{"compound": "YPtAl", "space_group": "Pnma", "method": "r2SCAN", "calculated bandgap [eV]": 0.0}
{"compound": "Ca3Ag3Ga8", "space_group": "Immm", "method": "r2SCAN", "Drude plasma energy ħΩ_p [eV]": 4.17, "root-mean-square Fermi velocity [×10⁵ m/s]": 7.21, "interconnect figure of merit ρλ [×10⁻¹⁶ Ω m²]": 20.9, "minimum plasma energy ħω_p [eV]": 3.77, "maximum plasma energy ħω_p [eV]": 4.62, "resistivity–mean free path product along the best axis [×10⁻¹⁶ Ω m²]": 17.2}
{"compound": "CaZn3F8", "space_group": "Cm", "method": "HSE06", "calculated lowest direct bandgap [eV]": 7.20, "calculated E_g^SOC [eV]": 6.40}
{"compound": "Pd6PtSn12", "space_group": "R-3", "method": "r2SCAN", "Drude plasma energy ħΩ_p [eV]": 4.59, "root-mean-square Fermi velocity [×10⁵ m/s]": 7.11, "interconnect figure of merit ρλ [×10⁻¹⁶ Ω m²]": 17.6, "minimum plasma energy ħω_p [eV]": 4.20, "maximum plasma energy ħω_p [eV]": 4.77, "resistivity–mean free path product along the best axis [×10⁻¹⁶ Ω m²]": 16.6}
{"compound": "Rb3PbMn2F9", "space_group": "P-3m1", "method": "HSE06", "calculated bandgap [eV]": 5.0}
{"compound": "Mg2MnTaN4", "space_group": "P2/m", "method": "r2SCAN", "formation energy [eV/atom]": -1.1}
{"compound": "NaCdIn2(PO4)3", "space_group": "C2/c", "method": "r2SCAN", "4d-projected electron count per Cd site in the occupied bands": 10, "cadmium 4d band centre (filled states only, valence band top at zero) [eV]": -5.88, "5s-projected electron count per In site in the occupied bands": 0.5, "indium 5s band centre (filled states only, valence band top at zero) [eV]": -6.18, "5p-projected electron count per In site in the occupied bands": 0.7, "indium 5p band centre (filled states only, valence band top at zero) [eV]": -4.58}
{"compound": "CsIF6 (cesium hexafluoroiodate(V))", "space_group": "R-3", "method": "r2SCAN", "energy offset between the first and second valence bands [eV]": 2.35}
{"compound": "Ti4Fe5Al", "space_group": "P4/mmm", "method": "r2SCAN", "mean atomic volume [Å³/atom]": 12}
{"compound": "Rb2CeTeO6", "space_group": "Fm-3m", "method": "r2SCAN shifted to the HSE06 gap", "n_∞": 2.00, "electronic dielectric constant": 4.01, "n(589 nm)": 2.08, "Abbe value": 16, "photon energy at which the direct absorption coefficient reaches 1 μm⁻¹ [eV]": 3.47, "calculated blueshift of the absorption onset from the bandgap [eV]": 0.36}
{"compound": "CaLaInSn", "space_group": "Pmmm", "method": "r2SCAN", "width of the photon-energy range with hyperbolic dispersion [eV]": 0.00, "average interband contribution to Im(ε) in the 800–2500 nm range": 29}
{"compound": "AgAuSe", "space_group": "Cc", "method": "r2SCAN + spin-orbit coupling", "spin splitting ΔE_VB [meV]": 37, "CB spin splitting [meV]": 40}
{"compound": "La2Pd2Se", "space_group": "R-3m", "method": "r2SCAN+rVV10", "Drude plasma energy ħΩ_p [eV]": 0.84, "root-mean-square Fermi velocity [×10⁵ m/s]": 2.52, "interconnect figure of merit ρλ [×10⁻¹⁶ Ω m²]": 193, "minimum plasma energy ħω_p [eV]": 0.76, "maximum plasma energy ħω_p [eV]": 0.97, "resistivity–mean free path product along the best axis [×10⁻¹⁶ Ω m²]": 150}
{"compound": "LaRuBN", "space_group": "P4/nmm", "method": "r2SCAN", "EFG tensor eigenvalue V_zz for La [×10²¹ V/m²]": -4.06, "asymmetry parameter of the electric field gradient at La": 0.00, "size of the La NMR quadrupolar coupling C_Q [MHz]": 20.2, "position of the highest-frequency peak in the lanthanum NQR spectrum [MHz]": 4.34, "EFG tensor eigenvalue V_zz for Ru [×10²¹ V/m²]": 9.14, "asymmetry parameter of the electric field gradient at Ru": 0.00}
{"compound": "Ag4Au3Sn2", "space_group": "C2/m", "method": "r2SCAN", "real part of the dielectric constant at a wavelength of 633 nm": -20, "imaginary part of the relative permittivity at 633 nm": 14}
{"compound": "C3H6N10O2", "space_group": "Pc", "method": "r2SCAN + spin-orbit coupling", "spin splitting ΔE_VB [meV]": 0.00, "CB spin splitting [meV]": 0.00}
{"compound": "Y3Al3Si2", "space_group": "Cmcm", "method": "r2SCAN", "position of the reflectivity dip [nm]": 720, "reflectivity at the bottom of the spectral dip [%]": 49}
{"compound": "SrLaAgTe3", "space_group": "Pnma", "method": "r2SCAN+rVV10", "first-neighbor distance r(Ag–Te) [Å]": 2.74, "first-neighbor distance r(La–Te) [Å]": 3.26, "first-neighbor distance r(Sr–Te) [Å]": 3.38}
{"compound": "SrLaAg2Ge2", "space_group": "P-3m1", "method": "r2SCAN", "Drude plasma energy ħΩ_p [eV]": 2.95, "root-mean-square Fermi velocity [×10⁵ m/s]": 4.21, "interconnect figure of merit ρλ [×10⁻¹⁶ Ω m²]": 25.9, "minimum plasma energy ħω_p [eV]": 1.27, "maximum plasma energy ħω_p [eV]": 3.50, "resistivity–mean free path product along the best axis [×10⁻¹⁶ Ω m²]": 18.5}
{"compound": "Mn2VCl6", "space_group": "C2/m", "method": "r2SCAN+U+rVV10", "average net Bader charge per Mn atom [e]": 1.45, "average net Bader charge per V atom [e]": 1.44, "average net Bader charge per Cl atom [e]": -0.72}
{"compound": "SrNi2B2", "space_group": "Cmcm", "method": "r2SCAN", "remark": "metallic, and in good metals electrons carry most of the heat", "K/μ": 2.18, "longitudinal sound velocity v_L [km s⁻¹]": 5.55, "transverse acoustic velocity [km s⁻¹]": 2.96, "average acoustic velocity [km s⁻¹]": 3.31, "Debye temperature θ_D [K]": 400, "κ_min [W m-1 K-1]": 1.1}
{"compound": "BaBePuN3", "space_group": "P21/m", "method": "r2SCAN", "EFG tensor eigenvalue V_zz for Ba [×10²¹ V/m²]": -16.1, "asymmetry parameter of the electric field gradient at Ba": 0.55, "size of the Ba NMR quadrupolar coupling C_Q [MHz]": 91.7, "position of the highest-frequency peak in the barium NQR spectrum [MHz]": 48.1, "EFG tensor eigenvalue V_zz for Be [×10²¹ V/m²]": -0.56, "asymmetry parameter of the electric field gradient at Be": 0.00}
{"compound": "C4H8Br2CdO4Pb2", "space_group": "P-1", "method": "r2SCAN+rVV10 shifted to the HSE06 gap", "n (λ = 589 nm, E at 24° to c)": 1.90, "refractive index at 589 nm for light polarized at 28° to a": 1.91, "refractive index at 589 nm in a direction 12° from the b axis": 1.96}
{"compound": "SrPdGa", "space_group": "P21/c", "method": "r2SCAN", "4d-projected electron count per Pd site in the occupied bands": 9.4, "mean energy of the filled palladium 4d states measured from the Fermi level [eV]": -3.06, "4s-projected electron count per Ga site in the occupied bands": 1.4, "mean energy of the filled gallium 4s states measured from the Fermi level [eV]": -6.17, "4p-projected electron count per Ga site in the occupied bands": 2.5, "mean energy of the filled gallium 4p states measured from the Fermi level [eV]": -1.95}
{"compound": "FeNi2Rh", "space_group": "I-4m2", "method": "r2SCAN", "3d-projected electron count per Fe site in the occupied bands": 6.5, "mean energy of the filled iron 3d states measured from the Fermi level [eV]": -3.35, "3d-projected electron count per Ni site in the occupied bands": 8.8, "mean energy of the filled nickel 3d states measured from the Fermi level [eV]": -2.26, "4d-projected electron count per Rh site in the occupied bands": 8.4, "mean energy of the filled rhodium 4d states measured from the Fermi level [eV]": -2.93}
{"compound": "SrVRuAs2", "space_group": "I-4m2", "method": "r2SCAN", "average net Bader charge per Sr atom [e]": 1.44, "average net Bader charge per V atom [e]": 1.11, "average net Bader charge per Ru atom [e]": -0.42, "average net Bader charge per As atom [e]": -1.07}
{"compound": "Y2Pt3CuSn4", "space_group": "P-4m2", "method": "r2SCAN", "imaginary part of the dielectric constant due to interband transitions at 3 eV": 11, "imaginary part of the dielectric constant due to interband transitions at 5 eV": 7.2}
{"compound": "Y5Sn", "space_group": "Cmmm", "method": "r2SCAN", "D(E_F) [per eV per atom]": 0.97}
{"compound": "Cs3RbAu6S5", "space_group": "P31m", "method": "r2SCAN+rVV10", "mean atoms-in-molecules (AIM) basin volume for Cs [Å3]": 35.9, "mean atoms-in-molecules (AIM) basin volume for Rb [Å3]": 30.7, "mean atoms-in-molecules (AIM) basin volume for Au [Å3]": 30.5, "mean atoms-in-molecules (AIM) basin volume for S [Å3]": 28.7}
{"compound": "Ni4ZnAl3", "space_group": "P4/mmm", "method": "r2SCAN", "average net Bader charge per Ni atom [e]": -1.48, "average net Bader charge per Zn atom [e]": 0.20, "average net Bader charge per Al atom [e]": 1.90}
{"compound": "Sc2HfNiIr2Al3", "space_group": "Amm2", "method": "r2SCAN", "3d-projected electron count per Sc site in the occupied bands": 1.8, "mean energy of the filled scandium 3d states measured from the Fermi level [eV]": -2.42, "5d-projected electron count per Hf site in the occupied bands": 3.0, "mean energy of the filled hafnium 5d states measured from the Fermi level [eV]": -3.02, "3d-projected electron count per Ni site in the occupied bands": 8.9, "mean energy of the filled nickel 3d states measured from the Fermi level [eV]": -2.26}
{"compound": "PtBi2Se", "space_group": "R-3m", "method": "r2SCAN+rVV10", "position of the reflectivity dip [nm]": 480, "reflectivity at the bottom of the spectral dip [%]": 66}